crystal & symmetry & system & theory & remark & result \\
\hline
Li$_4$CuNCl$_2$ (010) surface & Immm & 14.7 Å film & WC & doubtful: the smearing may have much effect on the result & CBM depth below vacuum 1.7 eV \\
plutonium(III) iodide (PuI$_3$) & Cmcm & two-dimensional (2D) nanosheet, 1 layer & r²SCAN+D3(BJ) & - & CBM depth below vacuum 5.3 eV \\
Bi5SbS4Te5 & P1 & neutral Bi-on-Te antisite (next to 2 Bi and 1 Sb), 30-atom cell & rVV10 & - & mean outward NN displacement Δr around the defect -0.028 Å; maximum host-atom displacement 0.262 Å \\
La3Co3Sb & P63/m & (0001) surface, 4.2 Å film & r2SCAN & - & average DOS within approximately ±0.2 eV of the Fermi level 0.542 states/eV per atom; maximum atom-resolved spin moment 0.000 Bohr magnetons \\
InGaSe2 & Imm2 & sheet, 1 layer & r²SCAN+D3(BJ) & - & formation energy from the elements -0.6 eV atom⁻¹ \\
Fr3OI & P63/mmc & (10-10) surface, 14.1 Å film & HSE06 & - & CBM depth below vacuum 1.5 eV \\
Sc2ZrIn & I-4m2 & - & r2SCAN & - & average DOS within approximately ±0.2 eV of the Fermi level 1.210 states/eV per atom; mean Fermi speed 1.856 10⁵ m/s \\
SrBe$_2$N$_2$ (strontium beryllium nitride) & I4/mcm & - & SG4 & - & formation energy from the elements -1.0 eV atom⁻¹ \\